First-principles data

At the GFN1-xTB (tight binding) level, InGa5N6 [Cm] shows a volume of 13.6 Å³/atom.

At the MACE-MPA-0 (machine-learned potential) level, LiFeN [P6_3mc] (uniaxial strain ε = -0.75% along [0001]) (remark: doubtful: it relaxed to a cell whose proportions differ from the given one's by over 8%) shows an energy relative to the unstrained cell of 0.189 meV/atom and a uniaxial stress, positive in tension of -0.767 GPa.